First-principles data

When a surface Zn atom (bonded to 4 O; 2.6 Å below the adsorbate-free surface's top heavy atom) beside intact adsorbed HfCl4 on amorphous InGaZnO4 with 6.9 OH per nm² (coverage 0.86 per nm²) is calculated with r2SCAN ΔSCF on r2SCAN+rVV10 geometries (remark: its lab check passed, but had no case like this; one small patch, and a learned potential made the glass; the surface is metastable, as it has a lower form; a bond of the surface opens), the Zn 2p3/2 BE shift from the substrate signal is -0.13 eV, the initial-state part of BE(Zn 2p3/2) − BE(substrate Zn 2p3/2) is -0.13 eV and the final-state component of the Zn 2p3/2 CLS (referenced to the substrate line) is 0.00 eV.
When a surface Zn atom (bonded to 4 O; 1.3 Å below the adsorbate-free surface's top heavy atom; one of 4 alike) beside reacted InMe3 (split into C2H6In (on O) and CH3 (on Zn)) on hydroxyl-covered wurtzite-type ZnO(0001) bearing 5.6 bridge-bonded OH groups per square nanometer (surface coverage 0.92 nm⁻²) is calculated with PBEsol ΔSCF on r2SCAN+rVV10 geometries (remark: its lab check passed, but had no case like this; the slab has an unscreened polarization field; the slab's own field lowers the top's lines by roughly 0.2 eV against the substrate's; other products may be lower), the Zn 2p3/2 BE shift from the substrate signal is 0.40 eV.